DFT results

Compound & Symmetry & Case & Theory & Remark & Optical absorption coefficient at 589 nm including spin-orbit coupling [per μm] \\
\hline
Li6Zn2In4Ga8Se12S5 & P3m1 & gap: HSE06, wavelength: 589, thickness: 500 & r2SCAN with spin-orbit coupling, by independent particles and with the shift to HSE06's gap & rough & 1.76 \\